crystal & space group & system & theory & remark & electron band mass [m0] & experimental value \\
\hline
monoclinic magnesium tin zinc oxide Mg4SnZnO6 & P2/m & under 2 GPa & PBEsol & - & 0.52 & - \\
KLaZr2O6 & I-42m & -2.4% biaxial strain in the (001) plane & LAK & - & 1.13 & - \\
LaSnAlTiO6 & F-43m & -3.6% uniaxial strain along [001] & TPSS & - & 1.34 & - \\
orthorhombic TiSi2O6 & C222 & - & GLLB-SC & doubtful & 3.70 & - \\
trigonal Al8Te4Se3S & P3m1 & -2.4% (0001) biaxial strain & PBE+D3(BJ) & doubtful & 0.58 & - \\
cubic C & Fd-3m & under 2 GPa & PBE & - & 0.40 & C (diamond, Fd-3m) at ambient pressure: electron mass 0.386 m_e (single crystal, conductivity, time-resolved cyclotron resonance) \\
rhombohedral lead mercury sulfide Pb3HgS4 & R-3m & - & PBEsol & doubtful & 0.17 & - \\
orthorhombic Si3GeO8 & Pmmm & +1% uniaxial deformation along [100] & LDA & - & 0.49 & - \\
monoclinic Zn5S3Se2 & Cm & uniaxial strain ∥ [001]: +3%, transverse dimensions constant & r2SCAN & - & 0.16 & - \\
orthorhombic lanthanum yttrium hafnium oxide LaYHf2O7 & Imma & - & PBEsol & - & 0.66 & - \\
monoclinic gallium aluminum phosphide Ga5AlP6 & Cm & +2% (001) biaxial strain, out-of-plane dimension fixed & PBEsol & - & 0.15 & - \\
hexagonal Zr3Ge3N8 & P-6 & - & r²SCAN+rVV10 & - & 0.34 & - \\